Calculations on the etch step *Hf + *NH2 + HCl(g) → *Hf-Cl + NH3(g) (HCl turning NH2 into NH3) on aminated monoclinic-phase HfO2(001) whose surface holds 3.8 bridging NH2 and 3.8 bridging OH per nm² (cell area 1.06 nm²) with rev-vdW-DF2//r²SCAN+rVV10 (remark: not checked against measurements; a better way to the gas may need less; no saddle was found; the barrier from the intact adsorbed state is unknown; the surface is metastable, as it has a lower form) yield an overall energy barrier, desorption included (largest energy rise from any state to any later state) of 1.06 eV. With ωB97M-V//r²SCAN+rVV10, we obtain for the reaction Si-H* + Hf(MeCp)2Me(OMe) → Si-Hf(MeCp)2(OMe)* + CH4 (ligand exchange on a hydrogen-ended surface) on H-saturated Si(100)-(2×1) dimer surface, one H per dimer atom (surface supercell of 1.18 nm²) (remark: not checked against measurements; includes a rearrangement after desorption) an overall activation energy, largest rise from any state to a later one, with desorption included of 1.64 eV. Calculations on the reaction H(g) + NH2* → NH* + H2(g) (abstraction by a radical) at a surface C atom on 4H-SiC(000-1) with all other surface sites terminated by H (H* on a neighboring C, 0.98 nm² periodic cell) with HSE06-D3(BJ)//r²SCAN+rVV10 with a CCSD(T) cluster correction (remark: r2SCAN+rVV10 missed its lab check on barriers; no saddle was found) yield an overall activation energy (maximum energy increase from any state to any later state, including desorption) of 0.09 eV. Calculations on inward diffusion of N at the Cu(111) surface (2.0 N atoms/nm², from its most stable site up to 2.15 Å deep to that 2.15 to 4.3 Å deep) with BEEF-vdW on rescaled rev-vdW-DF2 geometries yield a zero-point-exclusive overall barrier height of 1.53 eV. Calculations on the reaction Ge-O-H* + Hf(NMe2)4 → Ge-O-Hf(NMe2)3* + HNMe2 (next cycle's ligand exchange; following O-H* + GeCl4 → O-GeCl3* + HCl and then O-GeCl3* + H2O → O-GeCl2(OH)* + HCl and then O-GeCl2(OH)* + H2O → O-GeCl(OH)2* + HCl and then O-GeCl(OH)2* + H2O → O-Ge(OH)3* + HCl; the grafted Ge is bonded to one O of the surface) on α-cristobalite SiO2(101) with 4.9 single silanols per nm² (1.63 nm² cell) with RPBE//r²SCAN+rVV10 (remark: r2SCAN+rVV10 missed its lab check on barriers; a barrierless path may exist; a lower path may exist; includes a rearrangement after desorption) yield an overall activation energy, largest rise from any state to a later one, with desorption included of 0.59 eV. Calculations on the ligand transfer F* + BCl3 → Cl* + BFCl2, which hands Cl to a top Al atom (originally bonded to 3 O and 3 F; already with 1 Cl in place of as many F) on fluorinated α-Al2O3(0001) with 15.3×10¹⁴ F/cm² (cell area 1.37 nm²) with RPBE//r²SCAN+rVV10 (remark: r2SCAN+rVV10 missed its lab check on barriers; a surface atom is also pulled from its site; the product has a lower form) yield an overall energy barrier, desorption included (largest energy rise from any state to any later state) of 2.09 eV. Calculations on the etch step *IrF3 + *F → IrF4(g) (the Ir is an adatom, and takes F from the terrace) on Ir(111) with its terrace covered by 1.0 F per nm² (cell area 1.02 nm²) with RPBE//r²SCAN+rVV10 (remark: not checked against measurements; a higher saddle may lie on the way; the open-shell product is less sure) yield an overall energy barrier, desorption included (largest energy rise from any state to any later state) of 1.57 eV. Calculations on the reaction N-H* + Hf(NEt2)4 → N-Hf(NEt2)3* + HNEt2 (first ligand exchange) on β-Si3N4(0001), surface coverage 6.0 NH2 nm⁻² and 6.0 NH nm⁻² (surface supercell of 1.50 nm²) with HSE06-D3(BJ)//r²SCAN+rVV10 (remark: r2SCAN+rVV10 missed its lab check on barriers; includes a rearrangement after desorption) yield an overall activation energy, largest rise from any state to a later one, with desorption included of 1.19 eV. Calculations on inward migration of oxygen at the Al/Sc-terminated (111) surface of Al3Sc (θ_O = 4.6 nm⁻² (4 atoms/cell), least-bound atom, IS: lowest subsurface minimum at depth ≤ 2.15 Å, FS: lowest minimum at depth 2.15–4.3 Å, rest of the adlayer still adsorbed) with RPBE on rescaled rev-vdW-DF2 geometries (remark: not checked against measurements; a lower route may have been missed) yield a zero-point-exclusive overall barrier height of 1.11 eV. Calculations on the etch step (*Si)GeH3 + H(g) → *Si• + GeH4(g) (H• breaking the last Ge-Si back bond, from the Ge side; once the site has reacted with 2 H2) on Si0.5Ge0.5(100)-(2×1) with its dimer atoms each bearing one H (starting geometry around one Ge atom: Ge-H bonds of 1.53, 1.53 and 1.54 Å, Ge-Si bond of 2.39 Å, in a cell of 1.22 nm²) with rev-vdW-DF2//r²SCAN+rVV10 (remark: r2SCAN+rVV10 missed its lab check on barriers; no saddle was found; one random arrangement of the alloy; semilocal DFT tends to lower or remove radicals' barriers) yield an overall energy barrier, desorption included (largest energy rise from any state to any later state) of 0.25 eV. With ωB97M-V//r²SCAN+rVV10, we obtain for the ligand transfer F* + SiHCl(CH3)2 → Cl* + SiHF(CH3)2, which hands Cl to a top Ga atom (originally bonded to 3 F and 2 O) on fluorinated β-Ga2O3(010) with 11.6×10¹⁴ F/cm² (cell area 1.37 nm²) (remark: r2SCAN+rVV10 missed its lab check on barriers; includes a rearrangement after desorption; the surface is metastable, as it has a lower form) an overall energy barrier, desorption included (largest energy rise from any state to any later state) of 0.53 eV. With RPBE//r²SCAN+rVV10, we obtain for the etch step *Zr + *OH + HCl(g) → *Zr-Cl + H2O(g) (HCl turning OH into H2O; once the site has reacted with 1 HCl) on bare monoclinic ZrO2(-111) (1.33 nm² cell) (remark: not checked against measurements; other bonds change too) an overall energy barrier, desorption included (largest energy rise from any state to any later state) of 0.19 eV. With rev-vdW-DF2//r²SCAN+rVV10, we obtain for the etch step *AlCl + *Cl → AlCl2(g) (the Al is an adatom, and takes Cl from the terrace) on Al(111) with its terrace covered by 0.9 Cl per nm² (cell area 1.10 nm²) (remark: not checked against measurements; the open-shell product is less sure; the saddle may be that of another motion) an overall energy barrier, desorption included (largest energy rise from any state to any later state) of 2.17 eV. Calculations on inward H diffusion at W(110) (H coverage 1.8 atoms/nm², from the most stable surface site to the most stable subsurface site up to 2.15 Å deep) with RPBE on rescaled rev-vdW-DF2 geometries yield a zero-point-exclusive overall barrier height of 1.76 eV. Calculations on inward C diffusion at Ta(110) (1.6 C nm⁻², initial state: lowest-energy site ≤ 2.15 Å deep, final state: lowest-energy site 2.15–4.3 Å deep) with rev-vdW-DF2 yield a zero-point-exclusive overall barrier height of 1.87 eV, a zero-point energy (ZPE) contribution to the activation barrier of -0.04 eV and a ν0(300 °C) of 9.2e+12 s⁻¹. With BEEF-vdW on rescaled rev-vdW-DF2 geometries, we obtain for near-surface Cl diffusion into the Si-terminated NiSi2(111) slab (2.0 Cl nm⁻², initial state: lowest-energy site ≤ 2.58 Å deep, final state: lowest-energy site 2.58–5.16 Å deep) (remark: not checked against measurements; a host atom moved far off its site; metastable, as a structure with a displaced host atom lies over 1 eV lower; a whole plane shifted sideways, so it may depend on the slab's size) a zero-point-exclusive overall barrier height of 1.00 eV.